Crystal & Case & Method & Remark & Activation barrier (from the adsorbed state) [eV] & Transition-state energy (relative to the separated reactants) [eV] & Reverse barrier (from the adsorbed products) [eV] & Overall barrier (largest rise from any state to a later one, desorption included) [eV] \\
\hline
amorphous SiO2 with a surface OH concentration of 4.1 per nm² & reaction O-H* + Si2H6 → O-SiH3* + SiH4 (first ligand exchange), slab model with a 1.45 nm² lateral cell & ωB97M-V//r²SCAN+rVV10 & r2SCAN+rVV10 missed its lab check on barriers; one patch of a glass that a learned potential made & 1.98 & 1.41 & 2.94 & 1.98 \\
H-terminated Si(001)-(2×1) stepped surface whose SB step edges are not rebonded & reaction SnCl4(g) + H* → SnCl3* + HCl(g) (exchange with a surface group; the two bonds swap partners) at a surface Si atom at a step's edge, slab model with a 4.73 nm² lateral cell & HSE06-D3(BJ)//r²SCAN+rVV10 with a ωB97M-V cluster correction & not checked against measurements & 2.00 & 1.51 & 1.90 & 2.00 \\